Simulation summary

According to HSE06, C on Si's site next to P on Si's site in beta-Si3N4 in P63/m (in its lowest form at each charge) (remark: not checked against measurements) has a V_rel (q = +1, E_F = VBM) of -7.9 Å^3, a charge-state +1 relaxation volume, Fermi level pinned to the conduction band edge of -5.7 Å^3, a gradient of formation energy against tensile biaxial strain, (001) plane, charge +1, p-type limit (E_F at VBM) of 36 meV/%, a rate of change of the formation energy with uniaxial-stress tensile strain along [100], q = +1, Fermi energy at the valence band edge, lowest value over orientations of -63 meV/% and a max ∂E_form/∂ε for [100] uniaxial stress, tension positive, maximum taken over orientations, charge state q = +1, ε_F = VBM of 111 meV/%.
According to r2SCAN+rVV10, a surface O atom (bonded to H and Si, and to Hf of the adsorbate; level with the adsorbate-free surface's top heavy atom) beside reacted Hf(OiPr)4 (turned into C12H29HfO4 (with H from the slab, on O)) on α-cristobalite SiO2(101) surface with 4.9 single silanol groups per nm² (θ = 0.61 nm⁻²) (remark: other products may be lower) has an interatomic distance between bonded O and H atoms of 0.97 Å, an interatomic distance between bonded O and Si atoms of 1.65 Å and a d(O–Hf_ads) of 2.46 Å.
According to LC-ωPBE-D3(BJ)/SMD//B3LYP-D4, aqueous Al-O scission with H2O2 as the etching species (no O-O cleavage, AlF2(H2O)-OAl(OH)2(H2O) cluster for Al2O3) (3 additional explicit waters, etchant concentration 1 mol/L, via initial coordination of the entering group to the metal) (remark: this method missed its lab check; the change with temperature is unreliable; the metal has fewer neighbors than in many solids, so may react far more easily than its film; the metal may hold too few waters; ωB97M-V's barriers on metals are below measured ones; forms with a further bridge, which can be much lower, were left out) has a log10(k_Eyring/s⁻¹) per bond at 80 °C with 1 mol/L etchant of 4.6.
According to r2SCAN, an O atom (neighbours Ga at 1.89 Å (which has 4 O), In at 2.11 Å (6 O), Zn at 2.14 Å (4 O), In at 2.25 Å (6 O); 3.95 Å from the defect) at an O vacancy (charge +2; the missing O was bonded to 2 In, 1 Ga and 1 Zn; nearest metals Zn at 2.2 Å, Ga at 2.4 Å, In at 2.4 Å, In at 2.6 Å and Zn at 3.5 Å) in a-In–Ga–Zn–O with cation ratio In:Ga:Zn = 2:1:1 (remark: such values missed their lab check; a learned potential made the glass) has a C_Q (e²qQ/h) of ¹⁷O of -2.56 MHz and an asymmetry η_Q of the quadrupole coupling tensor of 0.68.
According to RPBE//rev-vdW-DF2, the cleavage of adsorbed C2H5 into adsorbed C2H4 and one H adatom on the Si-terminated (021) face of TiSi2 in the C49 structure (lattice constants ordered a < c < b) has an E_TS − E_IS, with the adsorbed reactant as initial state of 1.77 eV.
According to RPBE, adsorbed Ta cluster of size n = 4 on Co(0001) (energetically best arrangement flat on the substrate) has a d_min(Ta-Ta) in the cluster of 2.66 Å, a min. distance to a surface cobalt atom of 2.31 Å, a q_B(cluster) of 1.73 e, a cluster-projected net spin moment, Hirshfeld scheme of 0.2 μB and an E_adh (vs. isolated cluster at its as-adsorbed geometry, positive if bound) of 13.43 eV.
At the rev-vdW-DF2 level, CNH(a) → NH(a) + C(a) on IrSi(011) (Si termination, b < a < c) (remark: not checked against measurements) shows a ΔE_rxn (species adsorbed separately) of 1.74 eV.
According to PBE0-D3(BJ)//ωB97X-D3(BJ), the reactant complex of the gas-phase insertion InF3 + SiCl2 → In(SiCl2F)F2 (singlet) (remark: not checked against measurements) has a ΔH(298 K) relative to separated reactants of -156.5 kJ mol⁻¹.